supported Rh2 cluster on low-cristobalite SiO2(101) covered with OSiMe3 at 2.4 groups/nm² and OH at 2.4 groups/nm², lowest flat-lying form; r2SCAN+rVV10 (remark: may include a change of the surface itself; an atom lies within the surface); Bader net charge on the supported cluster (positive = electron-deficient): 0.13 e; adhesion energy relative to the free cluster frozen in its supported geometry (positive = bound): 2.59 eV